DFT results

α-cristobalite SiO2(101) with 4.9 single silanols per nm², band of the Hf-O stretch of OH bonded to Hf and Ti (mixed with the Hf-O stretch of O bonded to Hf and Ti; skeletal bend at Ti bonded to three Cl and two O; one mode per cell) at the reacting site after the step Hf-O-H* + TiCl4 → Hf-O-TiCl3* + HCl (earlier: HfCl4 binds at O-H and loses Cl as HCl, then H2O replaces the grafted group's Cl with OH, releasing HCl (three times)), 1.6 nm² cell
functional: GGA-PBEsol
remark: not checked against measurements; the product may have lower forms
I_IR per cell (E ⊥ surface): 4.7 km/mol